Calculated properties

## AuGe₂S₂ [C2/m]
r2SCAN+rVV10 results
perceptual lightness L*: 67
color coordinate a*: -1
color parameter b*: 0.00
CIELAB chroma: 1

## Pt₂Te [C2/m]
r²SCAN results
perceptual lightness L*: 82
color coordinate a*: 0.00
color parameter b*: 3
CIELAB chroma: 3

## Mg8Bi [I4/mmm]
r²SCAN results
perceptual lightness L*: 92
color coordinate a*: 0.00
color parameter b*: 0.00
CIELAB chroma: 0.00

## Ag₅SF₄ [I4/m]
r²SCAN results
perceptual lightness L*: 42
color coordinate a*: -3
color parameter b*: -1
CIELAB chroma: 3

## Co₃Ga₂Ge₂ [Immm]
r²SCAN results
perceptual lightness L*: 73
color coordinate a*: 0.00
color parameter b*: 5
CIELAB chroma: 5

## NaTa₃N₅ [Cmcm]
r²SCAN results
perceptual lightness L*: 53
color coordinate a*: 4
color parameter b*: -13
CIELAB chroma: 13

## TiPd₄Zn₃ [Pmma]
r²SCAN results
perceptual lightness L*: 80
color coordinate a*: -2
color parameter b*: 2
CIELAB chroma: 3

## Mn₆CoRh [P4/mmm]
r²SCAN results
perceptual lightness L*: 82
color coordinate a*: 0.00
color parameter b*: 3
CIELAB chroma: 3

## ordered TaW₂.₅Mo₀.₅ [Pbam]
r²SCAN results
perceptual lightness L*: 79
color coordinate a*: 2
color parameter b*: 2
CIELAB chroma: 3

## La₂Ag₅Zn₅ [Pmmm]
r²SCAN results
perceptual lightness L*: 84
color coordinate a*: 0.00
color parameter b*: 7
CIELAB chroma: 7

## La4SbNSe2 [Cmcm]
r2SCAN+rVV10 results
perceptual lightness L*: 59
color coordinate a*: 0.00
color parameter b*: -4
CIELAB chroma: 4

## Hf₆ZnGa₂ [P6̄2m]
r²SCAN results
perceptual lightness L*: 80
color coordinate a*: -4
color parameter b*: 7
CIELAB chroma: 8

## C15 ThIr₂
r²SCAN results
perceptual lightness L*: 83
color coordinate a*: -4
color parameter b*: 8
CIELAB chroma: 10

## hcp Zn [P63/mmc]
r²SCAN results
perceptual lightness L*: 91
color coordinate a*: 0.00
color parameter b*: -5
CIELAB chroma: 5

## YZn₂Ge [P4/mmm]
r²SCAN results
perceptual lightness L*: 86
color coordinate a*: 0.00
color parameter b*: 1
CIELAB chroma: 1

## TiVC₂ [R3̄m]
r²SCAN results
perceptual lightness L*: 74
color coordinate a*: 0.00
color parameter b*: -7
CIELAB chroma: 7

## HfNbZn6 [P4/mmm]
r²SCAN results
perceptual lightness L*: 70
color coordinate a*: 4
color parameter b*: -2
CIELAB chroma: 5

## Re3P4 [C2/m]
r²SCAN results
perceptual lightness L*: 72
color coordinate a*: 0.00
color parameter b*: 1
CIELAB chroma: 1

## inverse Heusler Mn₂RhGa [F4̄3m]
r²SCAN results
perceptual lightness L*: 72
color coordinate a*: 1
color parameter b*: -2
CIELAB chroma: 2

## ScZr₂GaC [P4/mmm]
r²SCAN results
perceptual lightness L*: 78
color coordinate a*: -2
color parameter b*: -5
CIELAB chroma: 5

## TiAg₃Zn₁₂ [P4/mmm]
r²SCAN results
perceptual lightness L*: 89
color coordinate a*: -3
color parameter b*: 2
CIELAB chroma: 3

## Mg₂Pt₂Al [Immm]
r²SCAN results
perceptual lightness L*: 76
color coordinate a*: 4
color parameter b*: 2
CIELAB chroma: 4

## EuZnGe [P6₃/mmc]
r²SCAN results
perceptual lightness L*: 74
color coordinate a*: -2
color parameter b*: 5
CIELAB chroma: 5

## Sn₅SbTe₄ [I4/mmm]
r2SCAN+rVV10 results
perceptual lightness L*: 89
color coordinate a*: 4
color parameter b*: 0.00
CIELAB chroma: 4

## Ba₃Pt₂Ag₃ [Cmcm]
r²SCAN results
perceptual lightness L*: 69
color coordinate a*: 2
color parameter b*: -1
CIELAB chroma: 2

## Zn₅Ge [Cmmm]
r²SCAN results
perceptual lightness L*: 93
color coordinate a*: 0.00
color parameter b*: -1
CIELAB chroma: 1

## Ti5Rh3 [Im-3m]
r²SCAN results
perceptual lightness L*: 83
color coordinate a*: 0.00
color parameter b*: 16
CIELAB chroma: 16

## SrInGe [C2/m]
r²SCAN results
perceptual lightness L*: 79
color coordinate a*: 1
color parameter b*: 0.00
CIELAB chroma: 1

## Cu₂RhSeS₂ [C2/m]
r²SCAN results
perceptual lightness L*: 72
color coordinate a*: -3
color parameter b*: 4
CIELAB chroma: 5

## Y₆As₃PSe₂ [C2/m]
r²SCAN results
perceptual lightness L*: 58
color coordinate a*: 0.00
color parameter b*: -8
CIELAB chroma: 8

## TlCrBr₃ [Pm3̄m]
r2SCAN+U+rVV10 results
perceptual lightness L*: 34
color coordinate a*: -3
color parameter b*: -12
CIELAB chroma: 12

## TiV₄Mo [F4̄3m]
r²SCAN results
perceptual lightness L*: 85
color coordinate a*: -4
color parameter b*: 7
CIELAB chroma: 8